Calculated properties

At the DD-PBE0 on HSE06 geometries level, Sc on Al's site next to Zr on Al's site in wurtzite AlN (space group P63mc) (charge -1, spin 1, about Cs symmetry, nucleus: Al with 4 N at 1.84 to 1.90 Å, 3.19 Å from the atom with the most spin, mean of 2 alike) shows a ²⁷Al quadrupolar coupling constant of -3.01 MHz and a ∫(ρ↑ − ρ↓) dV over the atom's Voronoi cell of 0.007 electrons.